Computed values

According to LAK with a full core hole on r²SCAN geometries, an O atom (neighbours Ga at 1.79 Å (which has 4 O), In at 2.09 Å (5 O), In at 2.21 Å (4 O); 2.82 Å from the defect) at an O vacancy (charge 0; the missing O was bonded to 1 In, 1 Ga and 1 Zn; nearest metals In at 1.5 Å, Zn at 1.7 Å, Ga at 2.7 Å, Zn at 2.9 Å and Zn at 3.5 Å) in low-density amorphous InGaZnO4 (4.75 g/cm³) (broadening = 1 eV, energy calibrated to expt. ZnO peak) (remark: such values missed their lab check; a learned potential made the glass; includes a lasting rearrangement of the glass) has a leading-edge position of the O K-edge XAS at σ_abs = 0.25 Mb of 531.27 eV, a center of gravity of the O K-edge absorption from 528 to 548 eV of 538.36 eV, an O K-edge XAS peak position (1st of 3 peaks) of 533.3 eV, an absorption peak position E_peak at the O K edge (peak 2 of 3) of 535.0 eV and an energy of the 3rd of 3 absorption maxima at the oxygen K edge of 541.8 eV. At the PBEsol ΔSCF on r²SCAN+rVV10 geometries level, an F atom (in F4W; bonded to W; one of 4 alike) of the adsorbed product of the step O-H* + O-WF5* → (O)2WF4* + HF (earlier: WF6 binds at O-H and loses F as HF) on a-SiO2 (4.1 OH/nm²) (θ = 0.69 nm⁻²) (remark: its lab check passed, but had no case like this; one small patch, and a learned potential made the glass; the surface is metastable, as it has a lower form; the product may have lower forms) shows a F 1s binding energy (referenced to the vacuum level of the adsorbate-free surface, calibrated to one measured line) of 691.39 eV.